Q: What does r2SCAN+rVV10 give for an S atom (in C2H5S; bonded to C, and to Ga of the surface; accepting an H bond from O) of the adsorbed product of the step OH* + EtSH → SEt* + H2O on hydroxyl-terminated beta-Ga₂O₃ (010) surface carrying 5.8 OH/nm² at terminal sites and 5.8 OH/nm² at bridging sites (at a coverage of 0.73/nm²) (remark: the product may have lower forms)?
A: The bond length S-C is 1.83 Å, the bond length S-Ga (to the surface) is 2.29 Å, the hydrogen-bond length from H to its acceptor (accepted from O) is 2.24 Å and the height above the adsorbate-free surface's top heavy atom is 0.1 Å.

Task: estimate the ωB97M(2)//PBE0-D3(BJ) result for the gas-phase reaction ScCl3(NH3) → ScCl3 + NH3 (remark: not checked against measurements).
Answer: bond dissociation enthalpy at 298 K 155.8 kJ/mol

Q: What does DFT (r2SCAN) give for the Ga_Ag–In_Ag defect pair in elemental silver (Fm3̄m) (108-site cell, d_pair = 5.04 Å, site-to-site distance 5.03 Å, 2 host neighbors in common)?
A: The change in the relaxation volume on pairing is 0.8 Å³, the largest displacement of a host atom is 0.04 Å, the Bader charge of Ga is 0.27 e, the shortest Ga-Ag distance is 2.86 Å, the displacement of Ga off the lattice site is 0.03 Å and the Bader charge of In is 0.46 e.

Task: estimate the CCSD(T)//ωB97X-D3(BJ) result for the gas-phase dissociation Zr(OH)2 → Zr(OH) + OH (remark: not checked against measurements; a ground state's spin is unsure).
Answer: bond dissociation energy at 0 K 5.32 eV